Simulation summary

Compound; Symmetry; Case; Theory; Remark; Result; experiment
Sr2Si5N8(001) surface; Cc, No. 9; -; r2SCAN+rVV10; may be polar; surface formation energy 2.25 J m-2; -
Gd2WO6; P212121, No. 19; -; r2SCAN+U; -; lowest optical phonon frequency at Γ 62 1/cm; -
monoclinic hafnium dioxide; -; -; Boltzmann equation in r2SCAN; -; "wave-like tunneling fraction of the lattice thermal conductivity at 300 K from the Boltzmann transport equation with r2SCAN 2.87 %; max-to-min anisotropy ratio of the phonon thermal conductivity at 300 K from r²SCAN BTE calculations 1.35; lattice contribution to the thermal conductivity along the least conducting axis at 300 K, calculated by solving the BTE with the r²SCAN functional 10.30 W m-1 K-1; r2SCAN BTE mode-averaged phonon linewidth normalized by frequency at 300 K 1.39 %; r²SCAN-calculated mean κ_ph at 300 K 12.3 W m-1 K-1"; thermal conductivity 1.14 W/(m K) (monoclinic)
HgTeSe2; P42/mmc, No. 131; -; rev-vdW-DF2; -; E_f 0.01 eV/atom; -
Ti2GeN; P63/mmc, No. 194; -; DFT-r2SCAN; -; "modulus of elasticity in shear 95 GPa; E 242 GPa"; -
ScSbTe3; R3m, No. 160; -; r2SCAN+rVV10; -; "lowest optical phonon frequency 47 1/cm; highest phonon frequency at Γ with the non-analytical term correction 249 1/cm"; -
W2Mo3Si3(001) surface; Ibam, No. 72; -; DFT-r2SCAN; -; WF 4.32 eV; -
Al2(CN2)3; R-3c, No. 167; -; DD-r2SCANH; -; DD-r2SCANH minimum direct gap minus fundamental gap 0.03 eV; -
FeAg; P4/mmm; -; DFT-r2SCAN; -; "maximum local moment m_max 3.17 μ_B; volume magnetization μ_0M 1.19 T; absolute value of the spin polarization at E_F 52 %; magnetic energy difference ΔE = E_other − E_FM (lowest-energy other order) 47 meV per magnetic atom"; -
NaGe3P3; Pmc21, No. 26; -; DFT-HSE06; -; "phonon thermal conductivity along a at 300 K from the BTE with HSE06 force constants 8.77 W m-1 K-1; bb component of the lattice thermal conductivity tensor at 300 K (BTE with HSE06 force constants) 0.69 W m-1 K-1; HSE06 lattice thermal conductivity κ_lat in the c direction at 300 K from the phonon Boltzmann equation 1.89 W m-1 K-1; phonon mean free path at which the normalized cumulative κ_L reaches 0.5 (BTE with HSE06, T = 300 K) 25.3 nm; orientation-averaged phonon thermal conductivity at 300 K excluding phonon-isotope scattering (BTE with the HSE06 hybrid functional) 3.88 W m-1 K-1; fraction of the scattering of heat-carrying phonons arising from four-phonon (4ph) processes in an HSE06 Boltzmann transport calculation at 300 K 14.5 %"; -
kawazulite (Bi2Te2Se); -; temperature: 600, bands: hse06, carriers: electrons, doping: 19; strained cells' levels (r2SCAN, without spin-orbit coupling); -; deformation potential Ξ of the conduction band 4.6 eV; -
CaAg6Ge2(102) surface; P4/mmm, No. 123; -; r2SCAN+rVV10; -; WF 4.10 eV; -
ScTi2N2; Immm, No. 71; -; r2SCAN with the coupling to phonons; -; electronic heat capacity coefficient calculated with r2SCAN, after any correction for spin-orbit interaction 10.02 mJ/(mol K²); -
La2RuRh4B4; Fmmm, No. 69; -; DFT-r2SCAN; -; magnetization M 0.00 μ_B/atom; -
Er2GaSe; Cmcm; -; r2SCAN+rVV10; -; bulk elastic modulus 86 GPa; -
rock-salt barium monotelluride; -; -; DFT-r2SCAN; -; magnetization M 0.00 μ_B/atom; -
Ti6InBi; Amm2, No. 38; -; DFT-r2SCAN; -; E_f -0.18 eV/atom; -
MgAl7; Fm-3m, No. 225; -; DFT-r2SCAN; -; mean atomic volume 16.6 Å³/atom; -
Ba2MgO3; C2/c; -; AMSET (on r2SCAN's bands); -; "μ_e in the photodiode 6.2 cm2/V·s; μ_p in the photodiode 1.6 cm2/V·s"; -
Sr2ZnWO6 (strontium zinc tungstate); I4/m, No. 87; (100) facet; DFT-r2SCAN; -; VBM depth below vacuum 6.04 eV; -
La2Ir2Sn; C2/c, No. 15; -; DFT-r2SCAN; -; "ρ 10.93 g/cm3; E_hull (compound itself excluded from the hull) -12 meV/atom; energy of cohesion 5.92 eV/atom; electronic density of states at the Fermi level N(E_F) 0.57 per eV per atom"; -
BiInS2; P21/m; -; DFT-r2SCAN; without scattering by electrons; "lattice thermal conductivity along the a axis at 300 K from the Boltzmann transport equation with r2SCAN 1.60 W m-1 K-1; κ_L along b at 300 K (r2SCAN, phonon BTE) 2.53 W m-1 K-1; phonon thermal conductivity along the c axis at 300 K from r2SCAN Boltzmann transport calculations 1.72 W m-1 K-1; direction-averaged phonon thermal conductivity of the isotopically pure crystal at 300 K from the Boltzmann transport equation with r2SCAN 1.96 W m-1 K-1; κ_L along the highest-κ direction at 300 K (r2SCAN, BTE) 2.53 W m-1 K-1"; -
Cs2Mg3SnP4; Cm; -; r2SCAN+rVV10; -; calculated VBM–CBM gap 0.41 eV; -
LiHfPd; P4/nmm, No. 129; -; DFT-r2SCAN; -; magnetization M 0.00 μ_B/atom; -